DFT results

GaIn3Te4 [I422, #97], +1% biaxial strain in the (001) plane
functional: r²SCAN
energy relative to the unstrained cell: 0.804 meV/atom
mean in-plane stress, positive in tension: 0.424 GPa

IrCo3Si4 [R3], +1% uniaxial strain along [0001]
functional: GGA-PBE
energy relative to the unstrained cell: 1.084 meV/atom
uniaxial stress, positive in tension: 2.963 GPa